| crystal | symmetry | case | theory | result |
|---|---|---|---|---|
| HfTiN2 | P4/mmm | +2.4% shear strain between [100] and [001] | PBE | electronic density of states near the Fermi level (within about 0.2 eV) 0.418 states/eV per atom; average electron speed at the Fermi level 7.230 10⁵ m/s; strain-induced change in total energy 2.628 meV atom⁻¹; shear stress σs 3.240 GPa |
| rhombohedral Pb2Si3C3Sn2 | R3m, #160 | - | PBEsol | electronic density of states near the Fermi level (within about 0.2 eV) 0.229 states/eV per atom |